Simulation summary

compound & space group & case & theory & remark & energy of cleavage [J/m2] \\
\hline
Janus PtSSe & - & freestanding sheet, layer count 1 & rev-vdW-DF2 & - & 0.48 \\
AsPTe$_3$ & C2/m & freestanding sheet, 3-layer & PBE+D3(BJ) & doubtful & 0.64 \\